First-principles data

When rock-salt YAs is calculated with r2SCAN, the transport spin polarisation Pt (negative for minority spin) is 0.00 %, the minimum plasma frequency over all directions is 1.72 eV, the ħω_p (largest principal component) is 1.72 eV, the product of bulk resistivity and electron mean free path is 102.7 10⁻¹⁶ Ω m², the best-axis ρλ product is 102.7 10⁻¹⁶ Ω m² and the ρ0λ along the worst transport axis is 102.7 10⁻¹⁶ Ω m².
We ran r2SCAN+rVV10 on CaRu2As2 (I4/mmm) and found that its transport spin polarisation Pt (negative for minority spin) is 0.00 %, its rms electron velocity at the Fermi level is 6.19 10⁵ m/s, its minimum plasma frequency over all directions is 3.48 eV, its product of bulk resistivity and electron mean free path is 20.4 10⁻¹⁶ Ω m², its best-axis ρλ product is 15.1 10⁻¹⁶ Ω m² and its ρ0λ along the worst transport axis is 24.7 10⁻¹⁶ Ω m².
When C14 HfAl2 (No. 194) is calculated with r2SCAN+rVV10, the transport spin polarisation Pt (negative for minority spin) is 0.00 %, the rms electron velocity at the Fermi level is 3.25 10⁵ m/s, the minimum plasma frequency over all directions is 2.12 eV, the product of bulk resistivity and electron mean free path is 39.5 10⁻¹⁶ Ω m², the best-axis ρλ product is 39.3 10⁻¹⁶ Ω m² and the ρ0λ along the worst transport axis is 39.9 10⁻¹⁶ Ω m².
We ran r2SCAN on Nb2GaC MAX phase (No. 194) and found that its transport spin polarisation Pt (negative for minority spin) is 0.00 %, its minimum plasma frequency over all directions is 2.83 eV, its ħω_p (largest principal component) is 5.17 eV, its product of bulk resistivity and electron mean free path is 13.4 10⁻¹⁶ Ω m², its best-axis ρλ product is 10.8 10⁻¹⁶ Ω m² and its ρ0λ along the worst transport axis is 26.5 10⁻¹⁶ Ω m².
When CsCl-type CdO is calculated with r2SCAN, the transport spin polarisation Pt (negative for minority spin) is 0.00 %, the minimum plasma frequency over all directions is 1.11 eV, the ħω_p (largest principal component) is 1.11 eV, the product of bulk resistivity and electron mean free path is 218.5 10⁻¹⁶ Ω m², the best-axis ρλ product is 218.5 10⁻¹⁶ Ω m² and the ρ0λ along the worst transport axis is 218.5 10⁻¹⁶ Ω m².
When rhombohedral Ge2Se3 (No. 166) is calculated with r2SCAN, the transport spin polarisation Pt (negative for minority spin) is 0.00 %, the minimum plasma frequency over all directions is 3.37 eV, the ħω_p (largest principal component) is 4.22 eV, the product of bulk resistivity and electron mean free path is 18.9 10⁻¹⁶ Ω m², the best-axis ρλ product is 17.7 10⁻¹⁶ Ω m² and the ρ0λ along the worst transport axis is 21.9 10⁻¹⁶ Ω m².
When β-Sr2GeN2 is calculated with r2SCAN+rVV10, the transport spin polarisation Pt (negative for minority spin) is 0.00 %, the rms electron velocity at the Fermi level is 3.03 10⁵ m/s, the minimum plasma frequency over all directions is 0.28 eV, the product of bulk resistivity and electron mean free path is 304.8 10⁻¹⁶ Ω m², the best-axis ρλ product is 154.7 10⁻¹⁶ Ω m² and the plasma energy along the a direction is 1.06 eV.
When orthorhombic Hf3Zn5 (No. 63) is calculated with r2SCAN+rVV10, the transport spin polarisation Pt (negative for minority spin) is 0.00 %, the rms electron velocity at the Fermi level is 3.83 10⁵ m/s, the minimum plasma frequency over all directions is 3.26 eV, the product of bulk resistivity and electron mean free path is 17.0 10⁻¹⁶ Ω m², the best-axis ρλ product is 15.4 10⁻¹⁶ Ω m² and the ρ0λ along the worst transport axis is 18.7 10⁻¹⁶ Ω m².